DFT results

At the r2SCAN level, Ge substituting for Si (GeSi) (site 4 of 4) in ordered Zr0.5Ti0.5Si2 in Amm2 (on 1 of 20 sublattice sites) shows a lattice parameter a of 3.615 angstrom, a b-axis lattice constant of 3.613 angstrom, a c-axis lattice parameter of 14.30 angstrom, a mean distance between the dopant and its 10 nearest neighbours of 2.776 angstrom and an atomic volume change ΔΩ/Ω0 of 0.548 %.
According to PBEsol, Ga substituting for Zn (GaZn) (site 2 of 5) in ordered ZnS0.6Se0.4 in R3m (Ga doping level: 20%) has a lattice parameter a of 3.961 angstrom, a c-axis lattice parameter of 46.95 angstrom, a mean distance between the dopant and its 4 nearest neighbours of 2.413 angstrom and an atomic volume change ΔΩ/Ω0 of 3.823 %.
At the LDA level, Hg substituting for Ga (HgGa) (4-fold site) in intermetallic K2Ga3 in I4/mmm (Hg doping level: 3.33%) shows a lattice parameter a of 5.984 angstrom, a c-axis lattice parameter of 14.21 angstrom, a mean distance between the dopant and its 4 nearest neighbours of 2.832 angstrom and an atomic volume change ΔΩ/Ω0 of 0.318 %.
According to PBE, ordered Hf0.75Zr0.25N in Imm2 has a lattice parameter a of 3.164 angstrom, a b-axis lattice constant of 10.92 angstrom, a c-axis lattice parameter of 5.482 angstrom, a mass per unit volume of 11.97 g cm⁻³, an average nearest-neighbour interatomic distance of 2.271 angstrom and a smallest interatomic separation of 2.267 angstrom.
According to LDA, Na2Ag2SeTe in P4mm has a lattice parameter a of 4.278 angstrom, a c-axis lattice parameter of 7.196 angstrom, a mass per unit volume of 5.905 g cm⁻³, an average nearest-neighbour interatomic distance of 2.841 angstrom and an average distance d_avg from Te to the 9 nearest atoms of 2.980 angstrom.
According to PBE+D3(BJ), Sn3PtSe8 (tin platinum selenide) in P2/m has a lattice parameter a of 6.618 angstrom, a b-axis lattice constant of 3.834 angstrom and a c-axis lattice parameter of 11.36 angstrom.
At the PBEsol level, corundum-type In2O3 shows a lattice parameter a of 5.507 angstrom and a c-axis lattice parameter of 14.52 angstrom. As measured, it has a = 5.49, c = 14.52 Å (corundum type).
According to LDA, Sb substituting for As (SbAs) (site 3 of 5) in ordered ZrAs1.25P0.75 in Pm (Sb doping level: 10%) has a lattice parameter a of 6.657 angstrom, a b-axis lattice constant of 3.606 angstrom, a c-axis lattice parameter of 8.932 angstrom, a mean distance between the dopant and its 8 nearest neighbours of 2.777 angstrom and an atomic volume change ΔΩ/Ω0 of 1.888 %.